Simulation summary

crystal, symmetry, method, formation energy from the elements [eV per atom]
TlScLi₂, F4̄3m, r2SCAN, -0.3